Computed values

Calculations on Se_{Te} in tetragonal SnSiTe (P4/nmm) (1 of 8 replaced) with LDA yield an electronic density of states near the Fermi level (within about 0.4 eV) of 0.397 states/eV per atom.
With PBEsol+SOC, we obtain for Ga_{Si} (next to 6 Ti) in trigonal Ti2TaC2Si (P3m1) (x_Ga = 16.7%) an electronic density of states near the Fermi level (within about 0.4 eV) of 0.342 states/eV per atom.
Calculations on neutral Va_{Mo} in tetragonal MoWGe2Si2 (P4mm) (periodic cell with 24 atoms) with PBEsol yield an electronic density of states near the Fermi level (within about 0.4 eV) of 0.231 states/eV per atom.
Calculations on Al substituting for Si in Zr3Cu4Si2 (P31m) (1 in 6) with PBE yield an electronic density of states near the Fermi level (within about 0.4 eV) of 0.432 states/eV per atom.
Calculations on hexagonal RhHfGe (P-62m) with r2SCAN yield an electronic density of states near the Fermi level (within about 0.4 eV) of 0.541 states/eV per atom.
With rev-vdW-DF2, we obtain for tetragonal Pd2LaGe2 (I4/mmm) an electronic density of states near the Fermi level (within about 0.4 eV) of 0.562 states/eV per atom.
Calculations on Pb_{Al} in B20 AlPt (1 of 16 replaced) with revPBE yield an electronic density of states near the Fermi level (within about 0.4 eV) of 0.135 states/eV per atom.
Calculations on neutral Si_{W} in tetragonal MoWGeSi3 (P4mm) (periodic cell with 24 atoms) with BLYP yield an electronic density of states near the Fermi level (within about 0.4 eV) of 0.280 states/eV per atom.
Calculations on HfTaV4 (R-3m) with PW91 (remark: doubtful) yield an electronic density of states near the Fermi level (within about 0.4 eV) of 1.457 states/eV per atom.
Calculations on As_{Si} (site 2 of 2) in orthorhombic Ti3TaSi4 (Pmmm) (x_As = 25%) with PW91 yield an electronic density of states near the Fermi level (within about 0.4 eV) of 0.561 states/eV per atom.
With PBEsol, we obtain for neutral Va_{Sb} in hexagonal PtBaSb (P-6m2) (periodic cell with 24 atoms) an electronic density of states near the Fermi level (within about 0.4 eV) of 0.549 states/eV per atom.
With PBE, we obtain for In substituting for Zn in TiPdZn2 (P4/mmm) (25% In) an electronic density of states near the Fermi level (within about 0.4 eV) of 0.733 states/eV per atom.
With LDA, we obtain for rhombohedral ZrHfCN (R3m) an electronic density of states near the Fermi level (within about 0.4 eV) of 0.234 states/eV per atom.
Calculations on Ta3Nb3Sn2 (Pmm2) with LDA (remark: doubtful) yield an electronic density of states near the Fermi level (within about 0.4 eV) of 0.973 states/eV per atom.
Calculations on P substituting for S (next to 3 W) in NbWS4 (P-6m2) (2.78% P) with PBE+D3(BJ) (remark: doubtful) yield an electronic density of states near the Fermi level (within about 0.4 eV) of 0.409 states/eV per atom.
With PBEsol, we obtain for neutral Va_{C} (3-fold site) in rhombohedral WSiC2 (R3m) (periodic cell with 28 atoms) an electronic density of states near the Fermi level (within about 0.4 eV) of 0.333 states/eV per atom.